Computed values

NbRuIrCu (Pmmm) was studied in PBEsol (remark: without LO-TO splitting), where its highest-frequency Γ mode without LO–TO splitting equals 227 cm-1. Y3Ag2Al (P4/mmm) was studied in SevenNet-l3i5 (machine-learned potential), where its elastic constant C44 equals 33.10 GPa, its Poisson's ratio (Hill) equals 0.352, its longitudinal sound velocity v_l (polycrystalline) equals 4.082 km/s, its v_t (polycrystal) equals 1.949 km/s and its θ_D from the mean sound velocity equals 226.0 K. Within r2SCAN, Ba2OsBiO6 (R-3) (+0.75% uniaxial strain along [1-100]) (remark: not the ground state) is found to have a minimum optical phonon frequency ω_min at the Γ point (imaginary modes negative) of 50.66 cm-1. Within HSE06, InAl3P3Sb (Pmm2) (-3% biaxial strain in the (001) plane) is found to have a theoretical energy gap of 1.1 eV. RbNaTeCl6 (P312) (on the lattice of RbNaTeBr6) was studied in r2SCAN, where its theoretical minimum direct band gap equals 3.430 eV. antiperovskite Sr3SnO (Pm-3m) was studied in PBEsol, where its formation enthalpy equals -1.6 eV/atom. LiCaZnF6 (P312) was studied in r2SCAN (remark: doubtful: a missing or small moment may come from starting with too little spin, or none), where its D(E) averaged from about 0.2 eV below to about 0.2 eV above E_F equals 1.045 states/eV per atom. Within mBEEF, Eu2Cu2SiGe (P-6m2) (on the lattice of Ca2Cu2SiGe) (remark: doubtful: it relaxed to a cell whose proportions differ from the given one's by over 8%) is found to have a net spin moment of 2.3 μ_B/atom. Within PET-OMat-S+D3(BJ) (machine-learned potential), Rb2CrF5 (P4/mmm) (+3% biaxial strain in the (001) plane) is found to have a max. Γ phonon freq. (computed cell) of 601.0 cm-1, a ΔE vs. the undeformed cell of 4.417 meV/atom and a direction-averaged in-plane stress σ_ip (positive for tension) of 1.149 GPa. ThCr2Si2-type LaNi2As2 (-1.5% biaxial strain in the (001) plane) was studied in SCAN, where its D(E) averaged from about 0.2 eV below to about 0.2 eV above E_F equals 0.549 states/eV per atom. La2O2Te (P-3m1) was studied in LDA, where its electron band mass equals 0.68 m_0. LaCN2Br (P21/m) (on the lattice of LaCN2Cl) was studied in r2SCAN+rVV10, where its theoretical energy gap equals 3.7 eV.